Computed values

Calculations on a defect pair of a Ga vacancy defect and substitutional B on the Ga site in gallium nitride GaN (defect charge 0, C1 point symmetry) with PBEsol at r2SCAN's lattice (remark: the ground state's spin is unsure) yield a mean distance from B to 3 N neighbours (for the defect's B) of 1.629 Å.